Simulation summary

Compound  Symmetry  Case  Functional  Remark  CBM effective mass [mₑ]
GaSiO3  P-31m  -  AM05  -  0.40
Y2TeH4  R-3m  -  WC  doubtful  0.58
LiCu2VS3Se  Cm  -  DFT-PBEsol  doubtful  2.68
Sn3Ge3Se2S2Te2  Cm  -  DFT (r2SCAN)  -  0.18
CaCdC4N4S4  C2  -  DFT (r2SCAN)  doubtful  1.70
TiGeO4  I-4m2  +2.4% biaxial strain in the (001) plane  DFT-PBEsol  doubtful  1.02
Rb2MgI2Cl2  I4/mmm  -  DFT (LDA)  -  0.34
PtP2  C2/c  -  DFT (r2SCAN)  doubtful: the gap is so narrow that the bands may be inverted  0.10